Calculated properties

YNiAl2 (010) surface (Cmcm), no spin | PBEsol | work function φ 2.8 eV
BaIn4 (I4/mmm), (110) surface | r2SCAN | work function φ 3.6 eV
CuMg5O6 (C2/m) | r2SCAN | incompressibility 166 GPa
CsTa(PO4)2 (C2/m) | HSE06 | cell volume per atom 17 A^3/atom
ZrSn2O6 (P-31m) | HSE06 | cell volume per atom 12 A^3/atom
PtSi15C16 (I-42m) | r2SCAN | E_f -0.1 eV/atom
La3AuN (101) surface (Pnma) | r2SCAN | surface energy 0.9 J m-2
Mg3V2O8 (Cmce), Ru on V's site | the study of a defect (r2SCAN, against HSE06's band edges) | formation energy of the defect with the Fermi level at mid-gap, under growth conditions that favour it 1.64 eV
tungsten (110) surface, slab: large | r2SCAN | adsorption energy E_ads of O at the r2SCAN level -1.86 eV
SrHfAs2 (R-3m) | r2SCAN | cell volume per atom 25 A^3/atom
MgHg3Se4 (100) surface (P-43m) | HSE06, as a correction to r2SCAN+rVV10 | ionisation potential at the HSE06 level 5.90 eV | HSE06 electron affinity of the most stable surface 5.14 eV
MgHg4Te5 (001) surface (I-4m2) | HSE06, as a correction to r2SCAN+rVV10 | ionisation energy (IE) of the most stable crystal face calculated with HSE06 5.07 eV | electron affinity (EA) from the HSE06 hybrid functional 4.48 eV
Y3Cu2Ga (Cmcm), (010) surface | r2SCAN+rVV10 | work function φ 3.2 eV
TaSi15B8P8 (20-3) surface (C2) | r2SCAN | surface energy 1.7 J m-2
V2BC (Cmcm) | r2SCAN | ρ_calc 5.69 g/cm^3 | energy above the lowest-energy combination of other phases 46 meV/atom | crystal binding energy relative to isolated atoms 6.51 eV/atom | density of states at the Fermi level 0.49 per eV per atom
TmCoGe (Pnma), (101) surface, no spin | PBEsol | surface energy 1.3 J m-2